{"compound": "rhombohedral V(OH)F", "space_group": "R3m", "method": "HSE06", "calculated band gap [eV]": 3.16}
{"compound": "rhombohedral TmHO", "space_group": "R-3m", "method": "r²SCAN", "lattice contribution to the thermal conductivity along a at 300 K (Boltzmann transport, r2SCAN functional) [W/mK]": 20.90, "κ_lat,b (300 K, BTE, r2SCAN) [W/mK]": 20.90, "c-axis lattice thermal conductivity at 300 K from the Boltzmann transport equation with r2SCAN [W/mK]": 13.56, "Λ50 at 300 K (phonon BTE, r2SCAN) [nm]": 107.8, "κL (avg., isotopically pure, 300 K, r2SCAN-BTE) [W/mK]": 18.46, "four-phonon scattering fraction for heat-carrying modes at 300 K from the Boltzmann transport equation with r2SCAN [%]": 3.3}
{"compound": "Ba3WO6", "space_group": "P21/c", "method": "r2SCAN+U", "calculated band gap [eV]": 3.44}
{"compound": "orthorhombic NbGaSi", "space_group": "Fdd2", "system": "(110) facet", "method": "r²SCAN", "γ_surf [J/m2]": 1.80}